Relaxed structures from a DFT study of Hf(NEtMe)4 adsorbed on hydroxylated bixbyite In2O3(111), with 3.4 bridging OH per nm²

They can include metastable forms and reference structures, such as a clean host or a free molecule. Learned potentials proposed many of the starting structures, and made any amorphous part.

A slab (C12H44HfIn48N4O78), relaxed in r2SCAN+rVV10 with the first 49 atoms held:
187
Lattice="14.3236 0 0 -7.1618 12.4046 0 0 0 35" pbc="T T F"
H 4.276 0.312 5.001
H 11.913 3.546 5
H 5.291 8.563 5
H 0.086 6.326 5.257
H -1.729 9.163 5.256
H 1.632 9.319 5.257
O 4.125 0.157 5.938
O 12.12 3.493 5.937
O 5.232 8.755 5.94
O -0.043 6.332 6.211
O 1.694 9.202 6.211
O -1.659 9.272 6.21
O 3.449 5.996 6.622
O -3.696 6.417 6.621
O 0.241 12.394 6.621
O 8.838 3.029 6.812
O 5.363 3.233 6.812
O 7.277 6.14 6.812
O 10.528 0.131 6.859
O 2.008 3.218 6.858
O 8.942 9.053 6.859
In -1.904 5.331 7.169
In 3.492 8.091 7.17
In -1.595 11.385 7.169
In 3.666 1.933 7.328
In 7.031 1.986 7.265
In 10.812 2.209 7.328
In 9.084 5.096 7.264
In 5.364 5.319 7.264
In 7 8.26 7.328
In -0.003 8.269 7.389
In 1.7 5.216 7.525
In -3.497 8.32 7.525
In 1.79 11.269 7.525
In 0.347 2.245 7.673
In -5.394 10.978 7.673
In 5.04 11.583 7.672
O 1.87 0.644 7.817
O 12.826 1.298 7.816
O 6.782 10.46 7.818
O -0.257 4.351 8.133
O 3.517 10.007 8.134
O -3.268 10.448 8.133
O 5.279 0.783 8.196
O 11.002 4.181 8.196
O 5.197 7.437 8.195
O -1.653 7.294 8.305
O 1.667 7.327 8.305
O -0.021 10.185 8.306
O 7.33 2.228 9.336
O 5.451 4.94 9.326
O 8.721 5.188 9.336
O 10.545 1.835 9.547
O 3.47 2.347 9.527
O 7.451 8.206 9.521
O 1.942 4.897 9.687
O -3.908 8.275 9.689
O 1.957 11.645 9.708
O 0.305 2.035 9.838
O -5.552 11.143 9.833
O 5.253 11.643 9.848
In 12.553 1.354 10.141
In 2.044 0.868 10.181
In 5.387 1.307 10.185
In 10.499 4.033 10.205
In 5.569 7.085 10.212
In 6.891 10.183 10.167
In 0.007 4.153 10.303
In -3.583 10.336 10.306
In 3.562 10.309 10.335
In 7.161 4.116 10.36
In 8.774 1.178 10.528
In 3.813 4.229 10.453
In 1.789 6.945 10.463
In 8.902 6.976 10.457
In -2.065 7.389 10.452
In 0.282 10.468 10.455
O -0.285 6.269 10.773
O 1.862 9.017 10.83
O -1.6 9.54 10.761
O -1.92 3.413 10.919
O 5.204 9.05 10.966
O -3.271 12.391 10.962
O 6.853 0.062 11.074
O 10.835 5.914 11.126
O 3.767 6.425 11.122
O 5.602 3.037 11.383
O 8.888 3.266 11.388
O 6.991 6.012 11.373
O 12.703 0.997 12.249
O 1.614 0.962 12.328
O 7.28 10.447 12.268
O 0.28 3.971 12.479
O 3.32 4.077 12.455
O 9.025 7.457 12.462
O -3.873 10.175 12.473
O 3.515 10.649 12.478
O 9.08 0.752 12.636
O 1.496 6.984 12.846
O -1.887 7.623 12.766
O 0.343 10.294 12.819
In -0.349 6.042 12.94
In -1.785 9.689 12.929
In -1.667 3.074 13.082
In 2.077 9.104 13.089
In 5.386 9.5 13.144
In -3.743 12.332 13.117
In 7.128 0.07 13.183
In 3.52 6.07 13.306
In 10.651 6.331 13.319
In 7.125 12.349 13.257
In 11.016 0.157 13.405
In 5.192 3.185 13.442
In 7.276 6.29 13.442
In 8.757 9.276 13.448
In 1.879 2.925 13.459
In 8.969 2.946 13.461
O -1.994 5.07 13.784
O 3.845 8.141 13.759
O -1.856 11.612 13.803
O 7.019 2.125 13.894
O 8.946 5.034 13.902
O 5.465 5.234 13.912
O 3.665 1.836 14.041
O 10.91 2.288 13.97
O 6.926 8.286 14.051
O 5.505 11.408 14.27
O 0.018 1.966 14.395
O -5.443 11.386 14.41
H -0.243 8.133 14.562
O 2.214 4.742 14.727
O -4.098 8.108 14.717
H 9.183 0.362 15.179
O 2.681 12.067 15.212
H -0.137 1.986 15.345
H -0.63 9.675 15.32
H 1.8 6.947 15.422
H -5.375 11.491 15.365
C -0.124 8.718 15.488
H 2.533 4.607 15.625
H -4.371 7.891 15.614
N 1.305 8.993 15.696
H 4.682 10.974 15.745
C 1.991 7.764 16.127
H 3.07 7.917 16.142
H 4.97 8.734 16.086
H 6.991 10.246 16.101
H 6.995 1.571 16.192
H 9.532 1.898 16.302
H -1.913 7.972 16.394
H -1.482 11.64 16.476
H -0.535 6.897 16.61
C -0.84 7.944 16.592
N 4.371 10.639 16.688
Hf 2.022 10.709 16.694
H 7.202 8.704 16.922
C 5.183 9.411 16.918
N 0.548 12.117 16.9
C 7.573 1.163 17.032
C 6.684 9.662 16.97
H 1.655 7.428 17.114
C 8.877 1.934 17.177
C -0.715 11.476 17.245
H 8.65 2.987 17.355
H -0.587 10.396 17.364
H 5.756 12.091 17.401
H 11.225 0.167 17.474
H -0.65 8.369 17.581
C 4.746 11.73 17.609
H 4.85 8.938 17.843
H 6.977 1.359 17.938
H 6.988 10.177 17.883
H 9.451 1.568 18.034
H -1.1 11.847 18.206
H 2.922 8.416 18.531
H 4.684 11.384 18.64
N 2.025 10.316 18.729
C 2.636 9.131 19.303
H 0.86 11.934 19.316
C 1.485 11.171 19.78
H 3.541 9.346 19.891
H 1.934 8.614 19.976
H 10.302 0.144 20.059
H 0.831 10.568 20.432
C 2.528 11.867 20.653
H 3.192 11.157 21.149
H 9.197 0.049 21.432

The free adsorbate (C12H32HfN4), relaxed in r2SCAN+rVV10:
49
C12H32HfN4
Hf -0.049 0.221 -0.14
C -1.603 -3.512 0.786
C -1.864 -2.042 1.107
N -1.557 -1.134 0.015
C -2.53 -1.181 -1.062
H -2.189 -3.848 -0.071
H -0.547 -3.668 0.557
H -1.866 -4.145 1.637
H -1.259 -1.754 1.971
H -2.92 -1.92 1.401
H -2.316 -0.403 -1.803
H -2.535 -2.14 -1.597
H -3.549 -1.003 -0.688
C 2.02 -1.502 2.997
C 2.102 -0.303 2.055
N 0.811 0.264 1.705
C 0.177 0.972 2.8
H 1.423 -2.297 2.547
H 1.565 -1.234 3.952
H 3.017 -1.896 3.205
H 2.74 0.472 2.511
H 2.602 -0.617 1.132
H -0.091 0.312 3.636
H -0.748 1.45 2.462
H 0.826 1.765 3.2
C 0.525 -2.211 -2.698
C 1.673 -1.238 -2.51
N 1.384 -0.235 -1.51
C 2.446 0.749 -1.403
H -0.369 -1.69 -3.051
H 0.273 -2.706 -1.758
H 0.784 -2.975 -3.432
H 2.586 -1.791 -2.234
H 1.899 -0.75 -3.472
H 2.224 1.486 -0.616
H 2.589 1.313 -2.337
H 3.411 0.291 -1.139
C 0.115 4.278 -0.78
C -0.421 3.03 -1.479
N -0.933 2.014 -0.577
C -2.18 2.396 0.059
H 0.515 4.988 -1.506
H 0.913 4.009 -0.083
H -0.666 4.788 -0.215
H 0.38 2.589 -2.082
H -1.21 3.328 -2.189
H -2.933 2.694 -0.687
H -2.071 3.231 0.765
H -2.594 1.551 0.617
